Simulation summary

second activated complex formed as H3PO4 splits the indium–nitrogen bond of In(OH)2(H2O)-NHIn(OH)2(H2O) (a cluster mimicking InN) in aqueous solution, 3 further explicit waters, etchant at 1 mol/L, a path on which the metal first binds the new group; at this point: In-N breaks and H transfer; B3LYP-D4/C-PCM; In-N distance (bond to the leaving group): 2.942 Å; magnitude of the imaginary frequency: 157 cm-1
first transition state for In-N bond cleavage by HF with H3O⁺ in the InN cluster model InCl2(H2O)-NHIn(OH)2(H2O) in water, 3 further explicit waters, etchant at 1 mol/L, its parts already together, a path on which the metal first binds the new group; at this point: In-F forms; B3LYP-D4/C-PCM; In-N distance (bond to the leaving group): 2.161 Å; magnitude of the imaginary frequency: 89 cm-1; In-F distance (forming bond): 2.734 Å; angle between the forming bond and the bond to the leaving group: 75 degrees